Calculated properties

Zn4Sn3SiP8 [C2], +2.4% biaxial strain in the (001) plane, other dimensions held by r2SCAN -> hole mass (harmonic mean over directions) 0.206 m_e, energy relative to the unstrained cell 13.88 meV/atom, mean in-plane stress, positive in tension 4.147 GPa
YAuSnS₃ [Cmcm] by r2SCAN -> hole mass (harmonic mean over directions) 0.354 m_e
BaLuCuS₂Se [Cmcm] by PBEsol -> hole mass (harmonic mean over directions) 0.511 m_e
AlSiO₃ [P3̄1m] by TASK -> hole mass (harmonic mean over directions) 0.886 m_e
In₃GaAl₃P₇ [R3m], +1% biaxial strain in the (0001) plane by r2SCAN -> hole mass (harmonic mean over directions) 0.315 m_e, energy relative to the unstrained cell 2.346 meV/atom, mean in-plane stress, positive in tension 1.671 GPa
SiSn [I-4], +0.8% biaxial strain in the (001) plane by r2SCAN -> hole mass (harmonic mean over directions) 0.120 m_e, energy relative to the unstrained cell 1.195 meV/atom, mean in-plane stress, positive in tension 0.889 GPa
Ag2CuPS4 [Ama2] by PBEsol (remark: doubtful) -> hole mass (harmonic mean over directions) 0.628 m_e
HfW₂S₈ [P3̄m1] by AK13 -> hole mass (harmonic mean over directions) 1.950 m_e
Ga4AlSb2As3 [Imm2] by r2SCAN -> hole mass (harmonic mean over directions) 0.112 m_e, shear modulus (Hill average) 40.24 GPa, Young's modulus (Hill average) 99.78 GPa, Poisson's ratio (Hill average) 0.240, Vickers hardness (empirical estimate) 6.077 GPa
Cd₃STe₂ [Imm2] by PBEsol -> hole mass (harmonic mean over directions) 0.146 m_e, shear modulus (Hill average) 14.97 GPa, Young's modulus (Hill average) 40.60 GPa, Poisson's ratio (Hill average) 0.356, longitudinal speed of sound in a polycrystal 3.449 km/s
TiNBr [R3̄m] by r2SCAN+rVV10 -> hole mass (harmonic mean over directions) 1.098 m_e
C₁₈H₈N₄O₂ [C2/m], +2% uniaxial strain along [100], other dimensions held by HSE06+D3(BJ) (remark: doubtful) -> hole mass (harmonic mean over directions) 2.516 m_e
LiCdInTe₂Se [P1], P1 order with 56% unlike pairs by vdW-DF-cx (remark: doubtful) -> hole mass (harmonic mean over directions) 0.323 m_e
RbPbIBr₂ [Cmc2₁] by revTPSS (remark: doubtful) -> hole mass (harmonic mean over directions) 0.855 m_e
SbOBr [P4/nmm], +1.5% biaxial strain in the (001) plane by OFR2 -> hole mass (harmonic mean over directions) 0.805 m_e
K₂PdHg₂Cl₈ [C2/m], +3% biaxial strain in the (100) plane by GLLB-SC (remark: doubtful) -> hole mass (harmonic mean over directions) 4.289 m_e